{"formula": "ordered AlSb0.75As0.25", "sg": "P-43m", "case": "silicon dopant on an arsenic site, an ordered alloy, in the growth that favours it most, with chemical potentials relative to the elements of 0 eV for Si and -1.22 eV for As", "xc": "r²SCAN+rVV10 with HSE06 band edges", "remark": "not checked against measurements", "formation energy in the -1 charge state with the Fermi level at the valence band maximum [eV]": 1.11, "defect formation enthalpy with the Fermi energy at midgap [eV]": 0.40}
{"formula": "cubic scandium sesquioxide", "case": "tantalum dopant on a scandium site, on the 24d site with 6 O neighbours at a mean 2.12 Å, in the growth that favours it most, with chemical potentials relative to the elements of 0 eV for Ta and -2.91 eV for Sc", "xc": "r²SCAN with HSE06 band edges", "remark": "not converged with the cell's size; the defect may not keep this charge in a larger cell; not checked against measurements", "formation energy in the -4 charge state with the Fermi level at the valence band maximum [eV]": 23.59}
{"formula": "BiSbTe3", "sg": "P2/m", "case": "Be on Bi's site, an ordered alloy, in the growth that favours it most, with chemical potentials relative to the elements of -0.92 eV for Be and -0.67 eV for Bi", "xc": "r²SCAN+rVV10 with HSE06 band edges", "remark": "an unsure finite-size correction; not checked against measurements", "formation energy in the +1 charge state with the Fermi level at the valence band maximum [eV]": 1.45, "formation energy in the -1 charge state with the Fermi level at the valence band maximum [eV]": 0.97, "defect formation enthalpy with the Fermi energy at midgap [eV]": 0.67}
{"formula": "ordered Mg0.25Zn0.75Se", "sg": "P-43m", "case": "phosphorus dopant on a magnesium site, an ordered alloy, in the growth that favours it most, with chemical potentials relative to the elements of 0 eV for P and -2.59 eV for Mg", "xc": "r²SCAN with HSE06 band edges", "remark": "an unsure finite-size correction; not checked against measurements", "formation energy in the +3 charge state with the Fermi level at the valence band maximum [eV]": -0.24}
{"formula": "ordered Ga0.25Al0.75P", "sg": "P-43m", "case": "rhodium dopant on an aluminum site, an ordered alloy, in the growth that favours it most, with chemical potentials relative to the elements of -1.3 eV for Rh and -1.03 eV for Al", "xc": "r²SCAN with HSE06 band edges", "remark": "not checked against measurements", "formation energy in the +2 charge state with the Fermi level at the valence band maximum [eV]": 1.48, "formation energy in the +1 charge state with the Fermi level at the valence band maximum [eV]": 1.80, "formation energy in the 0 charge state with the Fermi level at the valence band maximum [eV]": 2.72, "formation energy in the -1 charge state with the Fermi level at the valence band maximum [eV]": 4.08, "formation energy in the -2 charge state with the Fermi level at the valence band maximum [eV]": 6.41, "defect formation enthalpy with the Fermi energy at midgap [eV]": 2.72}
{"formula": "ordered AlSb0.5As0.5", "sg": "P-4m2", "case": "argon interstitial, an ordered alloy, in the growth that favours it most, with chemical potentials relative to the elements of 0 eV for Ar", "xc": "r²SCAN+rVV10 with HSE06 band edges", "remark": "a lower state may be missing; not checked against measurements", "formation energy in the +2 charge state with the Fermi level at the valence band maximum [eV]": 3.50, "formation energy in the +1 charge state with the Fermi level at the valence band maximum [eV]": 3.63, "formation energy in the 0 charge state with the Fermi level at the valence band maximum [eV]": 3.64, "defect formation enthalpy with the Fermi energy at midgap [eV]": 3.64}
{"formula": "GaAs (gallium monoarsenide)", "case": "fluorine dopant on an arsenic site, in the growth that favours it most, with chemical potentials relative to the elements of -3.88 eV for F and -0.9 eV for As", "xc": "r²SCAN with HSE06 band edges", "remark": "not checked against measurements", "formation energy in the -1 charge state with the Fermi level at the valence band maximum [eV]": 3.69, "formation energy in the -3 charge state with the Fermi level at the valence band maximum [eV]": 7.25}
{"formula": "2H-molybdenum(IV) selenide", "sg": "P6_3/mmc", "case": "vanadium dopant on a molybdenum site, with the pure elements as reservoirs", "xc": "DFT-HSE06", "remark": "not converged with the cell's size; a hybrid suits this metal reservoir poorly; not checked against measurements", "formation energy in the 0 charge state with the Fermi level at the valence band maximum [eV]": 0.03}
{"formula": "tetragonal lead(II) titanate", "sg": "P4mm", "case": "iridium dopant on a titanium site, in the growth that favours it most, with chemical potentials relative to the elements of 0 eV for Ir and -7.22 eV for Ti", "xc": "r²SCAN with HSE06 band edges", "remark": "a lower state may be missing; not checked against measurements", "formation energy in the -2 charge state with the Fermi level at the valence band maximum [eV]": 5.85, "formation energy in the -3 charge state with the Fermi level at the valence band maximum [eV]": 8.54}
{"formula": "wurtzite beryllium monoxide", "case": "iron dopant on a beryllium site, in the growth that favours it most, with chemical potentials relative to the elements of 0 eV for Fe and -3.06 eV for Be", "xc": "r²SCAN with HSE06 band edges", "remark": "an unsure finite-size correction; not checked against measurements", "formation energy in the -3 charge state with the Fermi level at the valence band maximum [eV]": 26.60, "formation energy in the -4 charge state with the Fermi level at the valence band maximum [eV]": 36.54}
{"formula": "Ga3AlP4", "sg": "P-43m", "case": "Nb on Ga's site, an ordered alloy, in the growth that favours it most, with chemical potentials relative to the elements of -1.22 eV for Nb and -0.06 eV for Ga", "xc": "r²SCAN with HSE06 band edges", "remark": "the defect may not keep this charge in a larger cell; not checked against measurements", "formation energy in the -2 charge state with the Fermi level at the valence band maximum [eV]": 7.76}
{"formula": "luzonite Ga3AlAs4", "sg": "P-43m", "case": "interstitial Cu, an ordered alloy, in the growth that favours it most, with chemical potentials relative to the elements of 0 eV for Cu", "xc": "r²SCAN with HSE06 band edges", "remark": "a lower state may be missing; the guest may have taken a host atom's site; not checked against measurements", "formation energy in the -1 charge state with the Fermi level at the valence band maximum [eV]": 3.74}
{"formula": "rhombohedral LaAlO3", "sg": "R-3c", "case": "interstitial Ta, in the growth that favours it most, with chemical potentials relative to the elements of 0 eV for Ta", "xc": "r²SCAN with HSE06 band edges", "remark": "a lower state may be missing; not checked against measurements", "formation energy in the +2 charge state with the Fermi level at the valence band maximum [eV]": 2.90, "formation energy in the +1 charge state with the Fermi level at the valence band maximum [eV]": 6.71, "formation energy in the 0 charge state with the Fermi level at the valence band maximum [eV]": 11.38, "formation energy in the -1 charge state with the Fermi level at the valence band maximum [eV]": 16.25}
{"formula": "ZnTe (zinc telluride)", "case": "cadmium dopant on a zinc site, in the growth that favours it most, with chemical potentials relative to the elements of -1.03 eV for Cd and -1.07 eV for Zn", "xc": "r²SCAN+rVV10 with HSE06 band edges", "remark": "not checked against measurements", "formation energy in the 0 charge state with the Fermi level at the valence band maximum [eV]": 0.11, "defect formation enthalpy with the Fermi energy at midgap [eV]": 0.11}
{"formula": "ordered GeSe0.25S0.75", "sg": "P-1", "case": "fluorine dopant on a sulfur site, an ordered alloy, on the 2i site with 3 Ge neighbours at a mean 2.44 Å, in the growth that favours it most, with chemical potentials relative to the elements of -3.34 eV for F and -0.6 eV for S", "xc": "r²SCAN+rVV10 with HSE06 band edges", "remark": "not checked against measurements", "formation energy in the +1 charge state with the Fermi level at the valence band maximum [eV]": 0.63, "formation energy in the 0 charge state with the Fermi level at the valence band maximum [eV]": 1.67, "formation energy in the -1 charge state with the Fermi level at the valence band maximum [eV]": 2.44, "defect formation enthalpy with the Fermi energy at midgap [eV]": 1.44}
{"formula": "ordered Mg0.5Zn0.5O", "sg": "Pmc2_1", "case": "lead dopant on a magnesium site, an ordered alloy, in the growth that favours it most, with chemical potentials relative to the elements of 0 eV for Pb and -3.45 eV for Mg", "xc": "r²SCAN with HSE06 band edges", "remark": "the host itself is unstable; the chemical potentials are unsure; not checked against measurements", "formation energy in the +1 charge state with the Fermi level at the valence band maximum [eV]": -0.88, "formation energy in the 0 charge state with the Fermi level at the valence band maximum [eV]": 1.08, "defect formation enthalpy with the Fermi energy at midgap [eV]": 1.05}